Q: What does r2SCAN+rVV10 give for Bi2O2Se (I4/mmm)?
A: The volumetric mass density is 9.55 g/cm3, the signed distance to the hull of all other phases (positive above) is -69 meV atom⁻¹ and the energy of cohesion is 3.78 eV atom⁻¹.

Task: estimate the r2SCAN+U result for Cs2Co2O5 (Cmce, No. 64).
Answer: volumetric mass density 4.13 g/cm3 and signed distance to the hull of all other phases (positive above) 105 meV atom⁻¹

Task: estimate the DFT (r2SCAN) result for MgNiRhGa (F-43m, No. 216).
Answer: volumetric mass density 8.00 g/cm3, energy of cohesion 4.17 eV atom⁻¹ and density of states at the Fermi energy 0.47 per eV per atom

Task: estimate the DFT (r2SCAN) result for V3GeN (Cmcm).
Answer: volumetric mass density 6.78 g/cm3, signed distance to the hull of all other phases (positive above) 15 meV atom⁻¹, energy of cohesion 5.34 eV atom⁻¹ and density of states at the Fermi energy 0.73 per eV per atom

Task: estimate the DFT (r2SCAN) result for Er7Ru2Po2 (Imm2, No. 44).
Answer: volumetric mass density 10.13 g/cm3, signed distance to the hull of all other phases (positive above) -12 meV atom⁻¹ and density of states at the Fermi energy 0.52 per eV per atom

Task: estimate the DFT-PBE result for chromium diphosphide (Cmc21, No. 36) (no spin).
Answer: volumetric mass density 4.90 g/cm3, energy of cohesion 4.12 eV atom⁻¹ and density of states at the Fermi energy 0.11 per eV per atom

Task: estimate the rev-vdW-DF2 result for orthorhombic CsAgCl2.
Answer: volumetric mass density 4.41 g/cm3 and signed distance to the hull of all other phases (positive above) -8 meV atom⁻¹

Task: estimate the DFT (r2SCAN) result for KNaEuTaO5 (P4/nmm, No. 129).
Answer: volumetric mass density 5.95 g/cm3 and energy of cohesion 5.74 eV atom⁻¹